DFT results

AlN(0001), with NH2 on three in four of the top Al atoms and NH3 on the rest, etch step *Al + *NH2 + HF(g) + HF(g) → *Al-F + HF(g) + NH3(g) (HF turning NH2 into NH3, with a second HF as the proton's relay), 1.00 nm² cell by r2SCAN+rVV10 (remark: not checked against measurements; includes a rearrangement after desorption; the polar slab has an unscreened field) → energy to remove the two co-adsorbed product molecules to the gas phase -1.01 eV
hydroxylated m-HfO2(-111) with 2.3 terminal and 2.3 bridging OH plus 2.3 H2O per nm², etch step *Hf + *OH + HF(g) + HF(g) → *Hf-F + HF(g) + H2O(g) (HF turning OH into H2O, with a second HF as the proton's relay), 1.31 nm² surface cell by HSE06-D3(BJ)//r2SCAN+rVV10 (remark: not checked against measurements; a better way to the gas may need less; the product is barely a minimum) → co-desorption energy of the two gaseous products 2.02 eV
amorphous Al2O3 slab with an areal density of 7.2 OH per nm², etch step *Al + *OH + HF(g) + H2O(g) → *Al-F + H2O(g) + H2O(g) (HF turning OH into H2O, with H2O as the proton's relay), 1.11 nm² surface cell by ωB97M-V//r2SCAN+rVV10 (remark: not checked against measurements; a better way to the gas may need less; one patch of a glass that a learned potential made; the surface is metastable, as it has a lower form) → co-desorption energy of the two gaseous products 0.95 eV